Calculated properties

HSE06 hybrid DFT gives AuLaSi in P-6m2, #187 (remark: doubtful: it includes the strain energy of another functional's geometry) an enthalpy of formation of -0.9 eV atom⁻¹.
r2SCAN meta-GGA predicts that WNb2ZrN4 in P3m1, #156 has an enthalpy of formation of -1.1 eV atom⁻¹.